Formula & Space group & Functional & Remark & Formation energy referenced to the Fm$\bar{3}$m phases of PuSb and PuP [meV per atom] \\
\hline
ordered PuSb$_{0.5}$P$_{0.5}$ & P4/mmm, No. 123 & HSE06 & doubtful: it includes the strain energy of another functional's geometry & -28.53 \\